Q: What does r²SCAN+rVV10 give for tetragonal SrTiO₃(001) (TiO₂ termination), clean at the outset, after O→Br exchange of 0.8 O per nm² with 2 Br per O removed (A = 1.21 nm² per surface cell)?
A: The back-bond scission count per cell is 0.

Q: What does r²SCAN+rVV10 give for bare Ir(100) following iodine adsorption, 3.4 × 10¹⁴ cm⁻² I added (A = 1.18 nm² per surface cell)?
A: The back-bond scission count per cell is 0.

Q: What does r²SCAN+rVV10 give for initially bare Si(111), with adatoms and rest atoms (2×2), after adsorbing 11.7 Cl per nm² (1.53 nm² cell) (remark: a rebuilt layer, which a real surface needn't reach)?
A: The back-bond scission count per cell is 10.

Task: estimate the r²SCAN+rVV10 result for initially bare Ta(110), after adsorbing 3.3 Cl per nm² (0.92 nm² cell).
Answer: back-bond scission count per cell 0

Task: estimate the r²SCAN+rVV10 result for β-Si₃N₄(10-10) terminated by 4.5 NH₂ and 4.5 NH per nm², after substitution of 0.8 NH₂ per nm² by Br (A = 1.32 nm² per surface cell).
Answer: back-bond scission count per cell 0

Task: estimate the r²SCAN+rVV10 result for bare Rh(111) following fluorine adsorption, 8.0 × 10¹⁴ cm⁻² F added (A = 0.75 nm² per surface cell) (remark: r2SCAN+rVV10's magnetism here may be an artefact).
Answer: back-bond scission count per cell 0